DFT-r2SCAN run on V_O–2F complex near the interface of a-HfO2 on a-SiO2, a-SiO2 side of interface 1, d = 5.5 Å (remark: one site in one model; shallow levels aren't counted) finished: stable charge state q for any E_F in the a-HfO2 gap = 0.00 e